Calculated properties

compound; symmetry; system; theory; remark; result; expt.
Zr3MnN5; P21/c; -; r2SCAN meta-GGA; -; V/N 12 Å3/atom; -
ReSi2O6; P-31m; -; LDA+U; with a gain too small to trust; spin-spiral wavenumber q (generalised Bloch theorem) 639 ° per nm; -
ordered Bi2Te0.5S2.5; R3m; -; r2SCAN+rVV10; -; "density ρ 6.79 g/cm3; formation energy ΔEcp relative to the most competing phases 32 meV atom⁻¹; cohesive energy Ec 3.20 eV/atom"; -
SnNiPa; F-43m; -; r2SCAN meta-GGA; -; net magnetization 0.3 Bohr magnetons per atom; -
TaMnLaSrO6; Pc; -; HSE06 hybrid DFT; -; V/N 13 Å3/atom; -
Mn2MoSi; Fm-3m; -; isotropic Eliashberg theory in r2SCAN; -; r2SCAN superconducting transition temperature from isotropic Eliashberg theory 0.0 K; -
CuAl3Te5; P1; -; r2SCAN meta-GGA; -; computed VBM–CBM gap 1.8 eV; -
Re3FeO12; P63/m; -; r2SCAN+U; -; formation energy -1.8 eV/atom; -
NiTh2C2; I4/mmm; -; r2SCAN meta-GGA; -; bulk elastic modulus 138 GPa; -
Co2Nb4N; Fd-3m; -; r2SCAN meta-GGA; -; bulk elastic modulus 231 GPa; -
Ti15CrC13; R3m; -; DFT (PBEsol); -; V/N 11 Å3/atom; -
ScAlO3; R3c; -; derived from r2SCAN and from AFQMC on cohesion (with the RPA's size correction); -; cohesive energy per unit volume (AFQMC) 0.688 eV/Å³; -
MnW13Ti2; R-3m; -; r2SCAN meta-GGA; -; bulk elastic modulus 255 GPa; -
Mo2FeK3O9; Cmcm; -; r2SCAN meta-GGA; -; "largest atomic magnetic moment 3.62 Bohr magnetons; magnetisation μ0M 0.00 T; lowest energy among non-FM spin configurations, referenced to FM -292 meV per magnetic atom"; -
Zn2S3; Pna21; -; r2SCAN+rVV10; -; formation energy -0.6 eV/atom; -
Ag5TiS4; P-1; -; r2SCAN+rVV10; the magnetic order is undecided; net magnetization 0.0 Bohr magnetons per atom; -
CoMg2Se3; Cmc21; -; r2SCAN meta-GGA; -; computed minimum direct band gap 1.77 eV; -
BiAu3Pt2La3; P-62m; -; DFT (PBEsol); -; V/N 23 Å3/atom; -
SnNiLa2S6; P21/c; -; r2SCAN+rVV10; -; formation energy -1.5 eV/atom; -
GaNa3As2; Ibam; light: sun, lifetime: 1, gap: HSE06, bands: semilocal; HSE06, with r2SCAN's spin-orbit correction; -; computed bandgap of the PV cell absorber 1.32 eV; -
Heusler compound CrRu2Si; -; -; r2SCAN meta-GGA; -; net magnetization 0.0 Bohr magnetons per atom; -
GeTcO4; P21/c; -; r2SCAN meta-GGA; -; energy of the lowest non-altermagnetic order relative to the lowest altermagnetic order -3.8 meV per magnetic atom; -
Sm2Zr3Ge4; P21/c; -; r2SCAN meta-GGA; -; bulk elastic modulus 106 GPa; -
Cs4(CN)I3; Cm; (010) surface; r2SCAN meta-GGA; -; valence band maximum below the vacuum level 5.3 eV; -
MoO2; P63/mmc; -; r2SCAN+rVV10; -; "density ρ 6.32 g/cm3; formation energy ΔEcp relative to the most competing phases 85 meV atom⁻¹; cohesive energy Ec 5.97 eV/atom"; "MoO2 (P21/c): cohesive energy 6.03 eV per atom (atomization enthalpy at 298 K, from measured heats, thermochemical cycle); MoO2 (tugarinovite, P21/c): density 6.46 g/cm³"
NbMn2Si; Fm-3m; double counting: fixed, bands: r2scan, kelvin: 600; r2SCAN+DMFT at 600 K with a fixed double counting, paramagnetic; -; "paramagnetic DMFT band gap 0.0 eV; maximum persistent local magnetic moment along one axis in the paramagnetic state (DMFT) 0.53 Bohr magnetons; largest instantaneous local magnetic moment along one axis from DMFT 1.93 Bohr magnetons"; -
Sn6PbGeS8; R3; -; r2SCAN+rVV10; -; "density ρ 5.00 g/cm3; formation energy ΔEcp relative to the most competing phases 64 meV atom⁻¹; cohesive energy Ec 3.74 eV/atom"; -
TaNF2; Pnma; -; r2SCAN+rVV10; -; computed VBM–CBM gap 2.0 eV; -
CrRu3; P63/mmc; (10-12) surface; r2SCAN meta-GGA; -; surface energy γ 2.8 J/m2; -
Si3O4N2H2; I-42m; -; r2SCAN+rVV10; -; "minimum optical phonon frequency at q = 0 116 cm-1; highest optical phonon frequency for q → 0 including the nonanalytic term 3522 cm-1"; -
OsCrSr2O6; P4/mcc; transition: Néel; r2SCAN+U fit to orders; -; "T_N^MF (total-energy mapping) 911 K; Weiss temperature θ from a fit to spin-configuration energies -1243 K; spin-wave bandwidth (total-energy mapping method) 173 meV; magnon velocity from energy mapping 57.0 km s⁻¹"; -
Sc3Sr3Sb4; C2/m; -; r2SCAN meta-GGA; the magnetic order is undecided; net magnetization 0.1 Bohr magnetons per atom; -